Simulation summary

Task: estimate the ωB97M-V//r2SCAN+rVV10 result for the reaction O-H* + Ru(EtCp)2 → O-Ru(EtCp)* + EtCpH (Ru(EtCp)2 = bis(ethylcyclopentadienyl)ruthenium) at a full inhibitor layer of butylphosphonic acid (bound by BuPO3H2 + OH* → PC4H10O3* + H2O; 5.4 per nm²), less one molecule per cell, on non-crystalline Al$_2$O$_3$ with 7.2 surface OH groups per square nanometer (1.11 nm² cell) (remark: not checked against measurements; a structure isn't fully relaxed; from a constrained structure, not a true saddle; one patch of a glass that a learned potential made; the reference layer relaxed to a lower form; the slab has a lower form).
Answer: energy of the transition state with respect to the separated reactants 4.99 eV, reaction barrier from the adsorbed state 6.03 eV and inhibitor-induced shift in transition-state energy (inhibited minus uninhibited surface, each at its best site) 3.97 eV